Simulation summary

| Formula | Symmetry | Functional | Orbital moments (spins along a, Fe) [μB] | Orbital moments (spins along a, Ni) [μB] | Orbital moments (spins along a, Rh) [μB] |
|---|---|---|---|---|---|
| FeNiRhZn | F-43m, no. 216 | r2SCAN + SOC | 0.047 | 0.043 | 0.029 |